Computed values

r²SCAN predicts that interstitial Zn diffusion in zincblende gallium monophosphide in #216 (path: the lowest for long-range travel, charge +2) (remark: not checked against measurements) has a migration barrier at a hydrostatic volumetric strain of -1.5% of 0.627 eV, a migration barrier at a hydrostatic volumetric strain of +1.5% of 0.637 eV, an activation energy for migration in the most favorable orientation, (001) biaxial strain of -2% of 0.621 eV, an activation energy for migration in the most favorable orientation, (001) biaxial strain of +2% of 0.628 eV, a lowest migration barrier over all orientations with uniaxial stress along [110] giving -1% strain of 0.619 eV and a lowest migration barrier over all orientations with uniaxial stress along [110] giving +1% strain of 0.624 eV.

r²SCAN predicts that Br migration by the interstitial mechanism in anatase TiO2 in I41/amd (path: the lowest for long-range travel within one plane, charge -1) (remark: not checked against measurements) has a migration barrier at a hydrostatic volumetric strain of -1.5% of 0.759 eV, a migration barrier at a hydrostatic volumetric strain of +1.5% of 0.948 eV, an activation energy for migration under +2% biaxial strain in the (001) plane of 0.663 eV, a lowest migration barrier over all orientations with uniaxial stress along [100] giving -1% strain of 0.910 eV and a lowest migration barrier over all orientations with uniaxial stress along [100] giving +1% strain of 0.834 eV.

r²SCAN predicts that interstitial Cr diffusion in Si2N2O (disilicon dinitride oxide) in #36 (path: the lowest for long-range travel along one line, charge +2) (remark: a rival form or path lies close; the supercell may bias an open shell's anisotropy; not checked against measurements) has a migration barrier at a hydrostatic volumetric strain of -1.5% of 0.315 eV, a migration barrier at a hydrostatic volumetric strain of +1.5% of 0.305 eV, an activation energy for migration under +2% biaxial strain in the (001) plane of 0.260 eV, a migration energy at -1% strain under uniaxial stress along [100] of 0.311 eV and a migration energy at +1% strain under uniaxial stress along [100] of 0.293 eV.

r²SCAN gives interstitial Ag diffusion in rutile germanium(IV) oxide (path: the lowest for long-range travel along one line, charge +2) (remark: the supercell may bias an open shell's anisotropy; not checked against measurements) a migration barrier at a hydrostatic volumetric strain of -1.5% of 0.303 eV, a migration barrier at a hydrostatic volumetric strain of +1.5% of 0.319 eV, an activation energy for migration under -2% biaxial strain in the (001) plane of 0.277 eV, an activation energy for migration under +2% biaxial strain in the (001) plane of 0.281 eV, a lowest migration barrier over all orientations with uniaxial stress along [100] giving -1% strain of 0.362 eV and a lowest migration barrier over all orientations with uniaxial stress along [100] giving +1% strain of 0.355 eV.

r²SCAN predicts that He migration by the interstitial mechanism in MgO in Fm-3m (path: the lowest for long-range travel, charge 0) (remark: not checked against measurements) has a migration barrier at a hydrostatic volumetric strain of -1.5% of 0.838 eV, a migration barrier at a hydrostatic volumetric strain of +1.5% of 0.736 eV, an activation energy for migration in the most favorable orientation, (001) biaxial strain of -2% of 0.670 eV, an activation energy for migration in the most favorable orientation, (001) biaxial strain of +2% of 0.440 eV, a lowest migration barrier over all orientations with uniaxial stress along [110] giving -1% strain of 0.771 eV and a lowest migration barrier over all orientations with uniaxial stress along [110] giving +1% strain of 0.658 eV.

GGA-PBEsol predicts that diffusion of Ta-site Re via Ta vacancies in theta-tantalum(III) nitride in #187 (path: the lowest for long-range travel within one plane) (remark: a rival form or path lies close; not checked against measurements) has a migration barrier at a hydrostatic volumetric strain of -1.5% of 3.901 eV, a migration barrier at a hydrostatic volumetric strain of +1.5% of 3.521 eV, an activation energy for migration under -2% biaxial strain in the (001) plane of 4.156 eV, an activation energy for migration under +2% biaxial strain in the (001) plane of 3.191 eV, a lowest migration barrier over all orientations with uniaxial stress along [100] giving -1% strain of 3.723 eV and a lowest migration barrier over all orientations with uniaxial stress along [100] giving +1% strain of 3.582 eV.

r²SCAN predicts that S migration by the vacancy mechanism in zinc-blende InP in F-43m (path: the lowest for long-range travel, on P's site, paired with a vacancy of P, charge +2) (remark: the pair may not be bound; this method missed its lab check) has a migration barrier at a hydrostatic volumetric strain of -1.5% of 2.340 eV, a migration barrier at a hydrostatic volumetric strain of +1.5% of 2.242 eV, an activation energy for migration in the most favorable orientation, (001) biaxial strain of -2% of 2.060 eV, an activation energy for migration in the most favorable orientation, (001) biaxial strain of +2% of 2.072 eV, a lowest migration barrier over all orientations with uniaxial stress along [110] giving -1% strain of 2.273 eV and a lowest migration barrier over all orientations with uniaxial stress along [110] giving +1% strain of 2.216 eV.

r²SCAN predicts that diffusion of Sc-site Ti via Sc vacancies in bixbyite scandium sesquioxide (path: the lowest for long-range travel, charge -2) (remark: a rival form or path lies close; not checked against measurements) has a migration barrier at a hydrostatic volumetric strain of -1.5% of 2.988 eV, a migration barrier at a hydrostatic volumetric strain of +1.5% of 2.803 eV, an activation energy for migration in the most favorable orientation, (001) biaxial strain of -2% of 2.830 eV, an activation energy for migration in the most favorable orientation, (001) biaxial strain of +2% of 2.374 eV, a lowest migration barrier over all orientations with uniaxial stress along [110] giving -1% strain of 2.900 eV and a lowest migration barrier over all orientations with uniaxial stress along [110] giving +1% strain of 2.790 eV.

r²SCAN predicts that Pt migration by the interstitial mechanism in wurtzite ZnO in P63mc (path: the lowest for long-range travel within one plane, charge +1) (remark: a rival form or path lies close; the supercell may bias an open shell's anisotropy; not checked against measurements) has a migration barrier at a hydrostatic volumetric strain of -1.5% of 0.610 eV, a migration barrier at a hydrostatic volumetric strain of +1.5% of 0.633 eV, an activation energy for migration under -2% biaxial strain in the (001) plane of 0.707 eV, an activation energy for migration under +2% biaxial strain in the (001) plane of 0.596 eV, a lowest migration barrier over all orientations with uniaxial stress along [100] giving -1% strain of 0.651 eV and a lowest migration barrier over all orientations with uniaxial stress along [100] giving +1% strain of 0.613 eV.

r²SCAN gives diffusion of Si-site Ge via Si vacancies in 3C-carborundum (path: the lowest for long-range travel, charge -1) (remark: a change of spin could lower the barrier; a rival form or path lies close; not checked against measurements) a migration barrier at a hydrostatic volumetric strain of -1.5% of 3.698 eV, a migration barrier at a hydrostatic volumetric strain of +1.5% of 3.702 eV, an activation energy for migration in the most favorable orientation, (001) biaxial strain of -2% of 3.415 eV, an activation energy for migration in the most favorable orientation, (001) biaxial strain of +2% of 3.498 eV, a lowest migration barrier over all orientations with uniaxial stress along [110] giving -1% strain of 3.567 eV and a lowest migration barrier over all orientations with uniaxial stress along [110] giving +1% strain of 3.653 eV.

r²SCAN predicts that interstitial F diffusion in wurtzite beryllium monoxide in #186 (path: the lowest for long-range travel, charge +1) (remark: a rival form or path lies close; not checked against measurements) has a migration barrier at a hydrostatic volumetric strain of -1.5% of 2.209 eV, a migration barrier at a hydrostatic volumetric strain of +1.5% of 2.225 eV, an activation energy for migration under +2% biaxial strain in the (001) plane of 2.359 eV, a lowest migration barrier over all orientations with uniaxial stress along [100] giving -1% strain of 2.215 eV and a lowest migration barrier over all orientations with uniaxial stress along [100] giving +1% strain of 2.259 eV.